Simulation summary

crystal & symmetry & case & functional & remark & cell volume per atom [Å³ per atom] \\
\hline
trigonal TiSi$_{2}$C$_{3}$ & #156 & (0001) plane strained biaxially by -3% & PET-OMat-S (machine-learned potential) & - & 10.9 \\
Zr3TiSe8 & Pmm2 & - & PBE+U+D3(BJ) & doubtful: it relaxed to a cell whose proportions differ from the given one's by over 8% & 25.2 \\